CaNbVO6 in Cm was studied in HSE06 (remark: doubtful: the cell and its end members may not have kept one structure), where its enthalpy of mixing ΔH_mix from the C2/m end members CaV2O6 and CaNb2O6 equals 34.20 meV atom⁻¹.